Computed values

gas-phase reaction CoCp(C2H4)(CO) → CoCp(CO) + C2H4 by a collision-limit estimate on r2SCAN-D4//PBE0-D3(BJ) (remark: not checked against measurements) → log10 of an upper bound on the high-pressure rate constant in s⁻¹ (200 °C) 4.3, log10 of an upper bound on the high-pressure rate constant in s⁻¹ (300 °C) 6.9, log10 of an upper bound on the high-pressure rate constant in s⁻¹ (400 °C) 8.7
the gas-phase reaction GaEt2 → GaEt + Et by a collision-limit estimate on r2SCAN-D4//PBE0-D3(BJ) (remark: not checked against measurements) → log10 of an upper bound on the high-pressure rate constant in s⁻¹ (200 °C) 5.6, log10 of an upper bound on the high-pressure rate constant in s⁻¹ (300 °C) 8.0, log10 of an upper bound on the high-pressure rate constant in s⁻¹ (400 °C) 9.7
gas-phase reaction Ir(allyl)(cod) → Ir(allyl) + cod, cod: 1,5-cyclooctadiene by a collision-limit estimate on PBE0-D3(BJ) (remark: not checked against measurements) → log10 of an upper bound on the high-pressure rate constant in s⁻¹ (200 °C) -22.8, log10 of an upper bound on the high-pressure rate constant in s⁻¹ (300 °C) -15.4, log10 of an upper bound on the high-pressure rate constant in s⁻¹ (400 °C) -10.1
gas-phase reaction ScCl2(OH) → ScCl2 + OH by a collision-limit estimate on CCSD(T)//PBE0-D3(BJ) (remark: not checked against measurements) → log10 of an upper bound on the high-pressure rate constant in s⁻¹ (200 °C) -42.7, log10 of an upper bound on the high-pressure rate constant in s⁻¹ (300 °C) -32.3, log10 of an upper bound on the high-pressure rate constant in s⁻¹ (400 °C) -25.0
the gas-phase reaction [Hf(NH2)4]2 → 2 Hf(NH2)4 by a collision-limit estimate on PBE0-D3(BJ) (remark: not checked against measurements) → log10 of an upper bound on the high-pressure rate constant in s⁻¹ (200 °C) 4.6, log10 of an upper bound on the high-pressure rate constant in s⁻¹ (300 °C) 7.5, log10 of an upper bound on the high-pressure rate constant in s⁻¹ (400 °C) 9.5
gas-phase reaction Sn(OiPr)4 → Sn(OiPr)3 + OiPr by a collision-limit estimate on ωB97M(2)//PBE0-D3(BJ) (remark: not checked against measurements) → log10 of an upper bound on the high-pressure rate constant in s⁻¹ (200 °C) -15.8, log10 of an upper bound on the high-pressure rate constant in s⁻¹ (300 °C) -9.4, log10 of an upper bound on the high-pressure rate constant in s⁻¹ (400 °C) -4.9
gas-phase reaction CrBr4 → CrBr3 + Br by a collision-limit estimate on PBE0-D3(BJ) (remark: not checked against measurements) → log10 of an upper bound on the high-pressure rate constant in s⁻¹ (200 °C) -2.1, log10 of an upper bound on the high-pressure rate constant in s⁻¹ (300 °C) 1.3, log10 of an upper bound on the high-pressure rate constant in s⁻¹ (400 °C) 3.7
the gas-phase reaction P(OiPr)3 → P(OiPr)2 + OiPr by a collision-limit estimate on CCSD(T)//PBE0-D3(BJ) (remark: not checked against measurements) → log10 of an upper bound on the high-pressure rate constant in s⁻¹ (200 °C) -23.4, log10 of an upper bound on the high-pressure rate constant in s⁻¹ (300 °C) -15.6, log10 of an upper bound on the high-pressure rate constant in s⁻¹ (400 °C) -10.2
the gas-phase reaction Rh(allyl)(cod) → Rh(allyl) + cod, cod: 1,5-cyclooctadiene by a collision-limit estimate on ωB97M(2)//PBE0-D3(BJ) (remark: not checked against measurements) → log10 of an upper bound on the high-pressure rate constant in s⁻¹ (200 °C) -14.8, log10 of an upper bound on the high-pressure rate constant in s⁻¹ (300 °C) -8.8, log10 of an upper bound on the high-pressure rate constant in s⁻¹ (400 °C) -4.6
the gas-phase reaction Ru(EtCp)Et(CO)2 → RuEt(CO)2 + EtCp by a collision-limit estimate on r2SCAN-D4//PBE0-D3(BJ) (remark: not checked against measurements) → log10 of an upper bound on the high-pressure rate constant in s⁻¹ (200 °C) -17.4, log10 of an upper bound on the high-pressure rate constant in s⁻¹ (300 °C) -10.7, log10 of an upper bound on the high-pressure rate constant in s⁻¹ (400 °C) -5.9
gas-phase reaction ZrCl(OMe)3 → Zr(OMe)3 + Cl by a collision-limit estimate on ωB97M(2)//PBE0-D3(BJ) (remark: not checked against measurements) → log10 of an upper bound on the high-pressure rate constant in s⁻¹ (200 °C) -37.4, log10 of an upper bound on the high-pressure rate constant in s⁻¹ (300 °C) -27.7, log10 of an upper bound on the high-pressure rate constant in s⁻¹ (400 °C) -20.9
gas-phase reaction Si(OH)4 → Si(OH)3 + OH by a collision-limit estimate on PBE0-D3(BJ) (remark: not checked against measurements) → log10 of an upper bound on the high-pressure rate constant in s⁻¹ (200 °C) -41.7, log10 of an upper bound on the high-pressure rate constant in s⁻¹ (300 °C) -31.1, log10 of an upper bound on the high-pressure rate constant in s⁻¹ (400 °C) -23.7
gas-phase reaction TiCl4(OH2) → TiCl4 + H2O by a collision-limit estimate on ωB97M(2)//PBE0-D3(BJ) (remark: not checked against measurements; at the collision or kT/h limit) → log10 of an upper bound on the high-pressure rate constant in s⁻¹ (200 °C) 13.0
gas-phase reaction Hf(NMe2)3(SH) → Hf(NMe2)3 + SH by a collision-limit estimate on PBE0-D3(BJ) (remark: not checked against measurements) → log10 of an upper bound on the high-pressure rate constant in s⁻¹ (200 °C) -28.5, log10 of an upper bound on the high-pressure rate constant in s⁻¹ (300 °C) -20.5, log10 of an upper bound on the high-pressure rate constant in s⁻¹ (400 °C) -14.8
the gas-phase reaction In(OEt)3 → In(OEt)2 + OEt by a collision-limit estimate on ωB97M(2)//PBE0-D3(BJ) (remark: not checked against measurements) → log10 of an upper bound on the high-pressure rate constant in s⁻¹ (200 °C) -12.6, log10 of an upper bound on the high-pressure rate constant in s⁻¹ (300 °C) -6.9, log10 of an upper bound on the high-pressure rate constant in s⁻¹ (400 °C) -2.8
gas-phase reaction Zn(SiCl3)Cl → ZnCl + SiCl3 by a collision-limit estimate on r2SCAN-D4//PBE0-D3(BJ) (remark: not checked against measurements) → log10 of an upper bound on the high-pressure rate constant in s⁻¹ (200 °C) -12.1, log10 of an upper bound on the high-pressure rate constant in s⁻¹ (300 °C) -6.7, log10 of an upper bound on the high-pressure rate constant in s⁻¹ (400 °C) -3.0
the gas-phase reaction SnH3(OEt) → SnH3 + OEt by a collision-limit estimate on ωB97M-V//PBE0-D3(BJ) (remark: not checked against measurements) → log10 of an upper bound on the high-pressure rate constant in s⁻¹ (200 °C) -16.0, log10 of an upper bound on the high-pressure rate constant in s⁻¹ (300 °C) -9.9, log10 of an upper bound on the high-pressure rate constant in s⁻¹ (400 °C) -5.6
gas-phase reaction [V(OEt)4]2 → 2 V(OEt)4 by a collision-limit estimate on ωB97M-V//PBE0-D3(BJ) (remark: not checked against measurements; a ground state's spin is unsure) → log10 of an upper bound on the high-pressure rate constant in s⁻¹ (200 °C) 9.0, log10 of an upper bound on the high-pressure rate constant in s⁻¹ (300 °C) 11.2, log10 of an upper bound on the high-pressure rate constant in s⁻¹ (400 °C) 12.7
gas-phase reaction SiCl3(iPr-amd) → SiCl3 + iPr-amd, iPr-amd: N,N'-diisopropylacetamidinato by a collision-limit estimate on ωB97M-V//PBE0-D3(BJ) (remark: not checked against measurements) → log10 of an upper bound on the high-pressure rate constant in s⁻¹ (200 °C) -25.6, log10 of an upper bound on the high-pressure rate constant in s⁻¹ (300 °C) -17.5, log10 of an upper bound on the high-pressure rate constant in s⁻¹ (400 °C) -11.8
gas-phase reaction FeCl3 → FeCl2 + Cl by a collision-limit estimate on ωB97M-V//PBE0-D3(BJ) (remark: not checked against measurements; unsure, as CCSD(T) disagrees) → log10 of an upper bound on the high-pressure rate constant in s⁻¹ (200 °C) -7.4, log10 of an upper bound on the high-pressure rate constant in s⁻¹ (300 °C) -3.3, log10 of an upper bound on the high-pressure rate constant in s⁻¹ (400 °C) -0.5
gas-phase reaction WEtCl5 → WCl5 + Et by a collision-limit estimate on ωB97M(2)//PBE0-D3(BJ) (remark: not checked against measurements; spin-orbit coupling is treated only roughly) → log10 of an upper bound on the high-pressure rate constant in s⁻¹ (200 °C) 8.4, log10 of an upper bound on the high-pressure rate constant in s⁻¹ (300 °C) 10.3, log10 of an upper bound on the high-pressure rate constant in s⁻¹ (400 °C) 11.5
gas-phase reaction TaCl4(iPr-amd) → TaCl4 + iPr-amd, iPr-amd: N,N'-diisopropylacetamidinato by a collision-limit estimate on r2SCAN-D4//PBE0-D3(BJ) (remark: not checked against measurements) → log10 of an upper bound on the high-pressure rate constant in s⁻¹ (200 °C) -19.6, log10 of an upper bound on the high-pressure rate constant in s⁻¹ (300 °C) -12.5, log10 of an upper bound on the high-pressure rate constant in s⁻¹ (400 °C) -7.5
gas-phase reaction MoCl5(NHMe2) → MoCl5 + HNMe2 by a collision-limit estimate on ωB97M-V//PBE0-D3(BJ) (remark: not checked against measurements) → log10 of an upper bound on the high-pressure rate constant in s⁻¹ (200 °C) 6.3, log10 of an upper bound on the high-pressure rate constant in s⁻¹ (300 °C) 8.5, log10 of an upper bound on the high-pressure rate constant in s⁻¹ (400 °C) 10.0
gas-phase reaction Si(OMe)3(OtBu) → Si(OMe)3 + OtBu by a collision-limit estimate on r2SCAN-D4//PBE0-D3(BJ) (remark: not checked against measurements) → log10 of an upper bound on the high-pressure rate constant in s⁻¹ (200 °C) -33.9, log10 of an upper bound on the high-pressure rate constant in s⁻¹ (300 °C) -24.4, log10 of an upper bound on the high-pressure rate constant in s⁻¹ (400 °C) -17.7
gas-phase reaction ZrCl3(OSiH3) → ZrCl2(OSiH3) + Cl by a collision-limit estimate on ωB97M-V//PBE0-D3(BJ) (remark: not checked against measurements) → log10 of an upper bound on the high-pressure rate constant in s⁻¹ (200 °C) -35.2, log10 of an upper bound on the high-pressure rate constant in s⁻¹ (300 °C) -25.9, log10 of an upper bound on the high-pressure rate constant in s⁻¹ (400 °C) -19.4
the gas-phase reaction GaMe3(NHMe2) → GaMe3 + HNMe2 by a collision-limit estimate on ωB97M-V//PBE0-D3(BJ) (remark: not checked against measurements) → log10 of an upper bound on the high-pressure rate constant in s⁻¹ (200 °C) 9.3, log10 of an upper bound on the high-pressure rate constant in s⁻¹ (300 °C) 10.8, log10 of an upper bound on the high-pressure rate constant in s⁻¹ (400 °C) 11.9
gas-phase reaction PH2(OtBu) → PH2 + OtBu by a collision-limit estimate on ωB97M-V//PBE0-D3(BJ) (remark: not checked against measurements) → log10 of an upper bound on the high-pressure rate constant in s⁻¹ (200 °C) -17.7, log10 of an upper bound on the high-pressure rate constant in s⁻¹ (300 °C) -11.3, log10 of an upper bound on the high-pressure rate constant in s⁻¹ (400 °C) -6.8
gas-phase reaction [Zr(SMe)4]2 → 2 Zr(SMe)4 by a collision-limit estimate on r2SCAN-D4//PBE0-D3(BJ) (remark: not checked against measurements) → log10 of an upper bound on the high-pressure rate constant in s⁻¹ (200 °C) 4.4, log10 of an upper bound on the high-pressure rate constant in s⁻¹ (300 °C) 7.4, log10 of an upper bound on the high-pressure rate constant in s⁻¹ (400 °C) 9.3
gas-phase reaction HfCl3(OH) → HfCl2(OH) + Cl by a collision-limit estimate on CCSD(T)//PBE0-D3(BJ) (remark: not checked against measurements) → log10 of an upper bound on the high-pressure rate constant in s⁻¹ (200 °C) -38.7, log10 of an upper bound on the high-pressure rate constant in s⁻¹ (300 °C) -29.0, log10 of an upper bound on the high-pressure rate constant in s⁻¹ (400 °C) -22.2
gas-phase reaction HfCp2(NH2)2 → HfCp2(NH2) + NH2 by a collision-limit estimate on ωB97M-V//PBE0-D3(BJ) (remark: not checked against measurements) → log10 of an upper bound on the high-pressure rate constant in s⁻¹ (200 °C) -22.0, log10 of an upper bound on the high-pressure rate constant in s⁻¹ (300 °C) -15.1, log10 of an upper bound on the high-pressure rate constant in s⁻¹ (400 °C) -10.2
gas-phase reaction LaCl2Br → LaCl2 + Br by a collision-limit estimate on r2SCAN-D4//PBE0-D3(BJ) (remark: not checked against measurements) → log10 of an upper bound on the high-pressure rate constant in s⁻¹ (200 °C) -34.0, log10 of an upper bound on the high-pressure rate constant in s⁻¹ (300 °C) -25.2, log10 of an upper bound on the high-pressure rate constant in s⁻¹ (400 °C) -19.0
gas-phase reaction BiCl2(NiPr2) → BiCl2 + NiPr2 by a collision-limit estimate on CCSD(T)//PBE0-D3(BJ) (remark: not checked against measurements) → log10 of an upper bound on the high-pressure rate constant in s⁻¹ (200 °C) -1.3, log10 of an upper bound on the high-pressure rate constant in s⁻¹ (300 °C) 2.4, log10 of an upper bound on the high-pressure rate constant in s⁻¹ (400 °C) 5.0